ScMnCl5 (C2/c)
functional: r²SCAN+U+rVV10
magnetic moment: 0.0 Bohr magnetons per atom

Zn3PdMg2 (R-3m)
functional: DFT (r2SCAN)
PDOS(EF) of palladium 4d orbitals per eV per atom of Pd: 0.14
PDOS(EF) of zinc 3d orbitals per eV per atom of Zn: 0.005

RbC3O3N7 (Pca21)
functional: DFT (r2SCAN)
hole effective mass along the c axis: 4.1 m_0

ZrAsP (P4/nmm)
functional: DFT (r2SCAN)
imaginary part of the interband dielectric function at 0.5 eV: 23
imaginary part of the interband dielectric function at 0.75 eV: 18
imaginary part of the interband dielectric function at 1 eV: 12
imaginary part of the interband dielectric function at 1.25 eV: 14
imaginary part of the interband dielectric function at 1.5 eV: 18
imaginary part of the interband dielectric function at 2 eV: 27

ScRb3Si2O7 (P6_3/mmc)
functional: DFT (r2SCAN)
dNN(Si–O): 1.63 Å
dNN(Sc–O): 2.15 Å
dNN(Rb–O): 2.80 Å

Ti3Te4 (P6_3/m)
functional: r²SCAN+rVV10
volume dependence of the magnetic moment, ∂ln m/∂ln V: 3.22
modulus of hydrostatic compression: 42.1 GPa

CeHCl2 (P6_3/mmc)
functional: hybrid DFT (HSE06)
calculated smallest direct gap: 4.27 eV

CaNiPd2Ga4 (R-3m)
functional: DFT (r2SCAN)
real part of the dielectric function at 633 nm: -3.0
ε2 at 633 nm: 11

Gd2SiO5 (C2/c)
functional: DFT (r2SCAN)
magnetic moment: 0.0 Bohr magnetons per atom

CuPt3Y4 (Pmm2)
functional: DFT (r2SCAN)
modulus of rigidity (G): 31.3 GPa
Young's modulus E: 85.0 GPa
Poisson ratio (ν): 0.36
density: 9.45 g/cm³
modulus of hydrostatic compression: 98.0 GPa
universal elastic anisotropy index: 0.40

ZnPt3Ca2 (R-3m)
functional: DFT (r2SCAN)
reflectivity for light of wavelength 450 nm: 51 %
reflectivity for light of wavelength 550 nm: 52 %
reflectivity for light of wavelength 633 nm: 53 %
reflectivity for light of wavelength 650 nm: 55 %

SnPt2LaSi (P4/nmm)
functional: DFT (r2SCAN)
imaginary part of the interband dielectric function at 0.5 eV: 41
imaginary part of the interband dielectric function at 0.75 eV: 30
imaginary part of the interband dielectric function at 1 eV: 24
imaginary part of the interband dielectric function at 1.25 eV: 20
imaginary part of the interband dielectric function at 1.5 eV: 15
imaginary part of the interband dielectric function at 2 eV: 19